Formula, Space group, Method, Result
BiPdSbO6, "P-31c, #163", r2SCAN, mean Bader basin volume (Bi) 17.7 Å³; mean Bader basin volume (Pd) 10.9 Å³; mean Bader basin volume (Sb) 9.1 Å³; mean Bader basin volume (O) 13.5 Å³
thulium orthoferrite, "Pnma, #62", r2SCAN+U, mean Bader basin volume (Tm) 11.9 Å³; mean Bader basin volume (Fe) 7.3 Å³; mean Bader basin volume (O) 11.9 Å³
CaPt2InSn, "P2_1/m, #11", r2SCAN, mean Bader basin volume (Ca) 14.9 Å³; mean Bader basin volume (Pt) 27.9 Å³; mean Bader basin volume (In) 21.3 Å³; mean Bader basin volume (Sn) 20.6 Å³
Zr3Co2Zn9, Immm, r2SCAN, mean Bader basin volume (Zr) 15.3 Å³; mean Bader basin volume (Co) 14.0 Å³; mean Bader basin volume (Zn) 15.6 Å³
YMg7Cu5, "Imm2, #44", r2SCAN, mean Bader basin volume (Y) 18.7 Å³; mean Bader basin volume (Mg) 8.6 Å³; mean Bader basin volume (Cu) 29.7 Å³
MgIrSn3, "C2/m, #12", r2SCAN, mean Bader basin volume (Mg) 6.9 Å³; mean Bader basin volume (Ir) 28.9 Å³; mean Bader basin volume (Sn) 26.6 Å³
Na2MnHf2Te6, C2/m, r2SCAN+rVV10, mean Bader basin volume (Na) 10.0 Å³; mean Bader basin volume (Mn) 14.0 Å³; mean Bader basin volume (Hf) 14.9 Å³; mean Bader basin volume (Te) 44.1 Å³
hexagonal rubidium nickel fluoride, -, r2SCAN+U, mean Bader basin volume (Rb) 22.3 Å³; mean Bader basin volume (Ni) 8.7 Å³; mean Bader basin volume (F) 13.2 Å³